First-principles data

When Ag₄ZnGa₅ (C2/m) is calculated with r2SCAN, the electrons per atom (filled shells, Ga 4p) is 2.3 and the band centre from the Fermi level (filled shells, Ga 4p) is -3.82 eV.
We ran r2SCAN on Ba₃Pt₄As₄ (Immm) and found that its calculated band gap with spin-orbit coupling is 0.00 eV.
When NiPd2Ge4 (R-3m) is calculated with r2SCAN, the width of hyperbolic range is 0.00 eV and the mean interband ε2 from 800 to 2500 nm is 37.
When RbNa₂NpI₆ (R3) is calculated with r²SCAN+rVV10 shifted to the HSE06 gap, the refractive index at 589 nm (across c) is 1.84 and the refractive index at 589 nm (along c) is 1.86.